- NiTe$_5$ in P2/m: HSE calculated band gap E$_g$ 0.00 eV
- Ba5Ta4O15 in P-3m1, Sn substituting for Ta (3-fold site), 1 in 4: DFT-LDA (remark: doubtful: it includes the strain energy of another functional's geometry) energy of substitution 7.71 eV
- perovskite YGaO$_3$, P$_\text{O}$ (4-fold site), on 1 of 24 sublattice sites: HSE energy of substitution 8.01 eV
- Ca$_5$AuSi$_2$ in Fmmm: SOGGA (remark: doubtful: the average over energy may be far from the value at the Fermi level itself, and can even change the other way) DOS near E$_F$ (about ±0.4 eV) 0.582 states/eV per atom